Computed values

compound & symmetry & case & theory & calculated bandgap energy [eV] \\
\hline
W2Re2S5Te3 & P3m1 & -1% biaxial strain in the (0001) plane & HSE06+D3(BJ) & 0.0 \\
S$_2$Ta & R$\bar{3}$m & -3% axial strain along [11$\bar{2}$0] at fixed cross-section & HSE03 & 0.0 \\